Calculated properties

We ran HSE06 on ZrCuPdAl (F-43m) (remark: doubtful: it includes the strain energy of another functional's geometry) and found that its ΔE_f is -0.71 eV per atom.

As measured, ZnTiO3 (R-3) has a formation enthalpy of -309.1 kcal/mol, or -2.681 eV/atom (298 K). We ran vdW-DF-cx on ilmenite-type zinc metatitanate (remark: doubtful: it includes the strain energy of another functional's geometry) and found that its ΔE_f is -2.77 eV per atom.

When Ca2CdSbBi (Cmc21) is calculated with r2SCAN, the ΔE_f is -0.89 eV per atom.

When BeZn2S3 (R3m) is calculated with PET-OMat-S+D3(BJ) (machine-learned potential), the ΔE_f is -0.92 eV per atom.

We ran PBEsol on YCoAl5 (P4/mmm) and found that its ΔE_f is -0.48 eV per atom.

We ran r2SCAN on RuSi2Al6 (P-62m) and found that its ΔE_f is -0.17 eV per atom.

When Ta2CrRu (P4/mmm) is calculated with RPA@r²SCAN, the ΔE_f is -0.31 eV per atom.

When Hf2MoSiC4 (P3m1) is calculated with HSE06, the ΔE_f is 0.05 eV per atom.